Computed values

PBEsol gives monoclinic SnGePb4 (space group Cm, #8) (-2% uniaxial strain parallel to [010]) a volume per atom of 36 Å3/atom.